The (010) face of monoclinic K2Li3Br5 (space group C2/m) (8.4 Å film) was studied in r2SCAN+D4, where its calculated lowest direct band-gap energy E_dir equals 5.031 eV.
trigonal Hf2S3Se (space group P-3m1) was studied in rev-vdW-DF2, where its calculated lowest direct band-gap energy E_dir equals 0.853 eV.
Within GGA-PBEsol, B_C (next to 2 Hf and 4 Ta) in tetragonal HfTa4C5 (space group I4/m) (1 in 15) is found to have a DOS within ~0.4 eV of EF of 0.296 states/eV per atom.
Within LDA, the (010) surface of Ta5Mo (space group Cmmm) (6.9 Å film) is found to have an E_vac − EF of 5.0 eV.
Within MVS, triclinic FeN4 (space group P-1) is found to have a DOS within ~0.2 eV of EF of 0.267 states/eV per atom and a largest local magnetic moment (spin contribution) of 0.002 Bohr magnetons.
Within r²SCAN, In_Sn (site 3 of 5) in orthorhombic Sn5Ge9 (space group Imm2) (1 in 10) is found to have a DOS within ~0.4 eV of EF of 0.144 states/eV per atom.
The (110) face of tetragonal CrNiN2 (space group I-42d) (7.6 Å film) was studied in r²SCAN (remark: doubtful), where its DOS within ~0.2 eV of EF equals 0.260 states/eV per atom, its spin polarization ratio near the Fermi energy equals 44.20 % and its largest local magnetic moment (spin contribution) equals 1.461 Bohr magnetons.
Bi_Ag in delafossite AgInO2 (space group R-3m) (1 in 7) was studied in r²SCAN, where its total magnetization of the cell equals 1.926 Bohr magnetons.
Within N12, Cd_Al (site 6 of 8) in trigonal Al8AsSb7 (space group P3m1) (1 in 32) (remark: doubtful: the moment doesn't fit the electron count, so bands are partly filled on this k-mesh) is found to have a total magnetization of the cell of 0.550 Bohr magnetons and a largest local magnetic moment (spin contribution) of 0.051 Bohr magnetons.
Within PET-OMat-S (machine-learned potential), the (110) face of tetragonal Ti2CoZn (space group P4/mmm) (8.5 Å film) is found to have a surface energy per unit area of 1.6 J/m2.
Co substituting for Ta in ferroelectric LiTaO3 (space group R3c) (1 in 8) was studied in PBEsol+SOC, where its total magnetization of the cell equals 1.999 Bohr magnetons, its largest local magnetic moment (spin contribution) equals 1.124 Bohr magnetons and its maximum on-site orbital magnetic moment (absolute value) equals 0.109 Bohr magnetons.
Cl_F in elpasolite-type K2LiFeF6 (1 in 24) was studied in GGA-PBEsol, where its calculated largest Eg near the Fermi energy equals 1.122 eV and its calculated energy gap between occupied and unoccupied states equals 1.122 eV.
tetragonal Ir2Ni3Cu3Al8 (space group P4mm) was studied in r²SCAN, where its DOS within ~0.4 eV of EF equals 0.325 states/eV per atom.
cubic Ta7Ag (space group Im-3m) was studied in r²SCAN, where its V/N equals 18 Å^3/atom.
Within PET-OMat-S (machine-learned potential), Lu substituting for Ba in BaSrCa2Cu (space group P2/m) (1 in 6) is found to have a substitution energy E_sub of 1.1 eV.
Within GGA-PBEsol, tetragonal SrCaSb (space group I4/mmm) is found to have a calculated band-gap energy of 0.0 eV.
Within GW (G0W0@r2SCAN), S_F in monoclinic Ag2H2OFI (space group P21) (1 in 4) (remark: doubtful) is found to have a calculated largest Eg near the Fermi energy of 1.255 eV.
Within r²SCAN, Y substituting for Ru in SrRu2O6 (space group P-31m) (16.7% Y) is found to have a total magnetization of the cell of 1.002 Bohr magnetons and a largest local magnetic moment (spin contribution) of 1.785 Bohr magnetons.
An ultrathin sheet of rhombohedral GeTiSe3 (space group R-3) (2 layers) was studied in r²SCAN, where its valence band maximum below the vacuum level equals 5.3 eV.
Within v2-sregTM, the (001) face of tetragonal Co2Al3 (space group I4/mmm) (14.1 Å film) is found to have an E_vac − EF of 3.6 eV.
rhombohedral Ni3Sn2 (space group R-3m) was studied in GGA-PBEsol, where its bulk modulus K equals 133 GPa.
Ti_Sc in cubic ScRhZn4 (space group F-43m) (1 in 4) was studied in GGA-PBEsol, where its calculated energy gap between occupied and unoccupied states equals 0.000 eV.
Within PET-OMat-S (machine-learned potential), tetragonal PdPt2Si2 (space group P4/mbm) is found to have an E_form of -0.5 eV per atom.
Within GGA-PBEsol, Vac_Ga^0 (site 7 of 7) in monoclinic Ga7P2Sb5 (space group Cm) (42-atom cell, from the pure elements) is found to have an E_form of 2.5 eV.
Within GGA-PBEsol, the (10-10) surface of CoPdSb2 (space group P-3m1) (6.8 Å film) is found to have an E_vac − EF of 4.6 eV.
Within sX-LDA, monoclinic MgHgZn3Te5 (space group Cm) is found to have a calculated largest Eg near the Fermi energy of 1.128 eV and a calculated energy gap between occupied and unoccupied states of 1.128 eV.
Within r2SCAN+D3(BJ)-ATM, ZnWO4 (space group P2/c) is found to have a calculated largest Eg near the Fermi energy of 3.295 eV and a calculated energy gap between occupied and unoccupied states of 3.295 eV.
Vac_Rb^0 in layered perovskite Rb2NiF4 (28-atom cell) was studied in AM05, where its calculated largest Eg near the Fermi energy equals 1.034 eV and its calculated energy gap between occupied and unoccupied states equals 0.000 eV.
The (110) surface of TiAu3Zn2 (space group P4/mmm) (10.8 Å film) was studied in r2SCAN+D3(BJ)-ATM, where its net magnetic moment μ equals 0.2 Bohr magnetons per atom.
Within MACE-MPA-0 (machine-learned potential), a neutral Ti interstitial in Zr2TiGeO8 (space group C222) (48-atom cell, from the pure elements) is found to have an E_form of -1.2 eV.
Within GGA-PBEsol, trigonal La6Mn2InGaS14 (space group P3) (remark: not the ground state) is found to have a G_Hill of 26.81 GPa, an aggregate Young's modulus Y (VRH) of 69.43 GPa, an ω_max(Γ) of the simulation cell of 365.9 cm-1, a largest local magnetic moment (spin contribution) of 4.180 Bohr magnetons, a mixing enthalpy with respect to P63 La3MnGaS7 and P63 La3MnInS7 of 1.307 meV atom⁻¹ and a ν_VRH of 0.295.
Within GGA-PBEsol, C_O (site 1 of 3) in B-V2O5 (10% C) (remark: doubtful: the moment doesn't fit the electron count, so bands are partly filled on this k-mesh) is found to have a calculated largest Eg near the Fermi energy of 0.238 eV and a calculated energy gap between occupied and unoccupied states of 0.000 eV. As measured, undoped V2O5 (Pmmn) has a band gap of 2.3 eV.